DFT results

Q: What does r²SCAN+rVV10 give for the band of the C-C stretch of CH bonded to two C and Hf (the higher in wavenumber of 2 such; 2 modes per cell) at the reacting site before the step O-H* + O-Hf(C5H5)(NMe2)2* → (O)2Hf(C5H5)(NMe2)* + HNMe2 (earlier: HfCp(NMe2)3 binds at O-H and loses NMe2 as HNMe2) on amorphous SiO2 with 4.1 OH per nm² (1.5 nm² cell) (remark: such values missed their lab check in r2SCAN+rVV10; one small patch, and a learned potential made the glass)?
A: The position of the band's lowest-lying mode in the harmonic approximation is 1389 1/cm and the harmonic wavenumber of the highest mode in the band is 1395 1/cm.

Task: estimate the CCSD(T)//PBE0-D3(BJ) result for the gas-phase reaction IrI3 + SiH4 → IrHI2 + SiH3I (remark: not checked against measurements; a ground state's spin is unsure; the program warned about an electronic state).
Answer: reaction enthalpy change, ΔH$_{rxn}$ (298 K) -38.5 kJ mol⁻¹

Q: What does ωB97M-V/SMD//B3LYP-D4 give for the aqueous cleavage of the Si-N bond of Si(OH)2F-NHSiH3 (a cluster model of silicon nitride) by water (helped by H3PO4) (3 further explicit waters, etchant at 1 mol/L, associative path) (remark: this method missed its lab check)?
A: The electronic energy of the entrance-channel complex relative to the separated-reactant asymptote is -44.5 kJ mol⁻¹, the ΔE‡_el (separated reactants → TS1, Si-O bond formation) is -24.9 kJ mol⁻¹, the electronic energy of the first intermediate (adduct) relative to the separated reactants is -37.8 kJ mol⁻¹, the electronic energy of the second transition state (hydrogen transfer) with respect to the isolated reactants is -25.6 kJ mol⁻¹, the ΔE$_{el}$(separated reactants → adduct IM2) is -41.0 kJ mol⁻¹ and the ΔE$_{el}$ of the H-transfer transition state TS3 vs. separated reactants is -35.7 kJ mol⁻¹.

Q: What does r²SCAN ΔSCF on r²SCAN+rVV10 geometries give for a P atom (bonded to 3 H, and to Mo of the surface) of intact adsorbed PH3 on Mo(110), with half a layer of O in threefold hollows (2×1) (coverage 0.89 per nm²) (remark: its lab check passed, but had no case like this)?
A: The Fermi-referenced P 2p3/2 XPS binding energy calibrated to a single measured peak is 130.76 eV.

Q: What does rev-vdW-DF2 give for carbon adatom on nitrogen-precovered rhodium (111) (6.0 × 10¹⁴ N atoms/cm²) (supercell area of 1.01 nm²) (remark: this method missed its lab check on clean surfaces; the layer has a lower arrangement that the search missed)?
A: The ΔE$_f$ [CH$_4$(g)/H$_2$(g) reference] is 2.21 eV and the weakening of adsorption relative to the clean surface (positive if weaker) is 0.81 eV.

Task: estimate the DFT (r2SCAN) result for an O atom (bonded to 1 Ga and 2 Zn; 3.54 Å from the defect) at interstitial H (charge +1; as a hydroxyl; nearest metals Ga at 2.4 Å, Ga at 2.5 Å, Zn at 2.9 Å, Zn at 3.1 Å and Ga at 3.2 Å) in InGaZnO$_4$ (amorphous, low density, 5.24 g/cm³) (remark: such values missed their lab check; a learned potential made the glass).
Answer: nuclear quadrupole coupling constant C_Q of ¹⁷O -4.86 MHz and asymmetry parameter of the nuclear quadrupole interaction 0.74

Task: estimate the DFT (PBEsol) result for rutile TiO$_2$ with 2 Al_Ti and 1 V_O per 16-f.u. cell (lowest-energy config. found, (110) film strained to match MoO$_2$, s.g. P1, ideal rutile axes a ≤ b, monodomain, 0 K, const. strain) (remark: the same calculation in r2SCAN+rVV10 missed its lab check; the rutile cell can't hold a distortion that may lower it; functionals disagree on whether it's polar; for one orientation of the dopants; the cell is polar, so this may be a frozen ferroelectric's response; undoped rutile TiO2 comes out much too soft).
Answer: large-signal ε$_r$ (E ⊥ film plane, ±1 MV/cm) 63.5, out-of-plane polarization change ΔP$_⊥$ under a field of 1 MV/cm applied in the stiffer sense 5.39 μC/cm² and energy stored per unit volume at a through-thickness field of 1 MV/cm of the stiffer polarity 2.61 J/cm³

Q: What does PBEsol on HSE06 geometries give for the mean line of the regular Si atoms inside the amorphous SiO2 on the channel's lower face in a stack of HfO$_2$ on (001) Si with a nitrided SiO$_2$ IL (remark: one small model of the interface; the frozen core made Si's shifts 12% too large in test molecules)?
A: The 1σ site-to-site variation in initial-state ΔBE(Si 2p) is 0.35 eV.

Task: estimate the optB88-vdW//rev-vdW-DF2 result for the elementary step SiF$_3$CH$_3$* + * → CH$_3$* + SiF$_3$* on Si-terminated TaSi$_2$(10$\bar{1}$2) (remark: the same calculation in rev-vdW-DF2 missed its lab check).
Answer: E$_{TS}$ − E$_{IS}$, with the adsorbed reactant as initial state 1.76 eV and transition-state energy referenced to the vapor-phase reactant 1.36 eV

Task: estimate the DFT (r2SCAN) result for C-for-O substitution in the Ru(0001)/a-SiO$_2$/Ru(0001) stack (excess O: 1.1 nm⁻²) (1.1 Å from the outermost electrode layer at interface 1, site with 1 Ru + 1 Si nearest neighbours, areal density 10.5×10¹³ cm⁻²) (remark: one site in one model; the defect moves or rebonds away from this site; not checked against measurements).
Answer: formation energy at the electrode Fermi level, referenced to graphite and molecular O$_2$ 3.43 eV

Task: estimate the ωB97M-V//r²SCAN+rVV10 result for a full inhibitor layer of methanesulfonic acid (bound by MeSO3H + OH* → CH3SO3* + H2O) on a-HfO$_2$ with a surface OH coverage of 6.7 per nm² (4.2 molecules per nm² in a 1.19 nm² surface cell) (remark: r2SCAN+rVV10 missed its lab check on layers' densities and losses; one patch of a glass that a learned potential made).
Answer: average reaction energy per molecule -1.12 eV and reaction energy of putting back the most weakly held molecule -0.64 eV

Task: estimate the HSE06 on r²SCAN+rVV10 geometries result for a freestanding (100)-oriented ZrO$_2$ thin film 6 cation layers thick, cut from the ferroelectric orthorhombic Pca2_1 phase (polarization axis c, -1.5% applied biaxial strain, adsorbate-free) (remark: not checked against measurements; the k-mesh can miss a band edge).
Answer: bulk-referenced electron affinity (average of the two surfaces) 3.14 eV